DFT results

Within GGA-PBEsol, the (111) surface of L12 Pt3Fe (Pm-3m) (8.9 Å film) (remark: not the ground state) is found to have a work function Φ of 5.45 eV. A (100)-oriented surface of TiAl₄ (C2/m) (7.2 Å film) was studied in GGA-PBE, where its mean NN distance equals 2.739 angstrom, its slab thickness d between the centres of the outermost atoms equals 6.394 angstrom and its minimum interatomic distance equals 2.686 angstrom. ordered ZnS₀.₅Se₀.₂₅Te₀.₂₅ (Pm) was studied in Stillinger-Weber (force field), where its volume equals 22.9 Å³ per atom. Within PBEsol+D3, a (112̄0)-oriented surface of wurtzite magnesium selenide (8.4 Å film) is found to have a VBM depth below vacuum of 6.29 eV.